Computed values

Crystal & Case & Theory & Remark & Estimated kinetic energy of outward center-of-mass motion of escaped Zn(SH) for a recoil of 10.83 eV [eV] & Estimated kinetic energy of outward center-of-mass motion of escaped Zn(SH) for a recoil of 11.79 eV [eV] \\
\hline
zinc-blende ZnS(110), with one H2S for each top Zn, a third of them split into SH and H & recoil ejection of Zn(SH) from the surface, kick along the outward normal to the group Zn(SH) as a whole, which has 3 Zn-S bonds to the surface and whose Zn lies 2.71 Å below the highest atom, 1.22 nm² cell at 0 K & r2SCAN molecular dynamics & not checked against measurements & 0.23 & 3.42 \\